First-principles data

## bare monoclinic HfO2(-111), Cl atom (in Cl3Ti; bonded to Ti, and to Hf of the surface) of the adsorbed product of the step TiCl3* → TiCl2* + Cl* (earlier: TiCl4 dissociates at its bond to Cl), coverage 0.76 per nm²
r²SCAN ΔSCF on r²SCAN+rVV10 geometries results
remark: its lab check passed, but had no case like this; the product may have lower forms
Cl 2p3/2 BE (vs. E_vac of the adsorbate-free surface, one-point calibration to experiment): 204.59 eV

## adsorbate-free W (110) facet, Cl atom (bonded to Ta, and to W of the surface; one of 2 alike) of intact adsorbed TaCl5, adsorbed at an areal density of 0.88/nm²
PBEsol ΔSCF on r²SCAN+rVV10 geometries results
remark: its lab check passed, but had no case like this; partly dissociated, with a bond stretched by over 18%; at best metastable, as a reacted form is lower
Cl 2p3/2 binding energy (referenced to the Fermi level, calibrated to one measured line): 199.27 eV